Task: estimate the PET-MAD-S 1.6 (machine-learned potential) result for a Ga-for-Sn substitution (Ga_Sn) in ordered Sn0.125Ge0.25Si0.625 [Amm2, orthorhombic] (on 1 of 4 sublattice sites).
Answer: substitution energy -0.49 eV

Q: What does r2SCAN+D3(BJ)-ATM give for an In-for-Zn substitution (In_Zn) in O5SiTiZn [Cc, monoclinic] (on 1 of 4 sublattice sites)?
A: The substitution energy is 0.92 eV.

Task: estimate the MS0 result for a Ca-for-Mg substitution (Ca_Mg) (next to 3 Ag, 4 Au, 6 Mg and 1 Rh) in AgAu2Mg4Rh [R-3m, rhombohedral] (on 1 of 16 sublattice sites) (remark: doubtful: it includes the strain energy of another functional's geometry).
Answer: substitution energy 0.76 eV

Task: estimate the PBEsol result for a Ge-for-Ga substitution (Ge_Ga) in GaNaTe2 [I-42d, tetragonal] (on 1 of 8 sublattice sites).
Answer: substitution energy 1.35 eV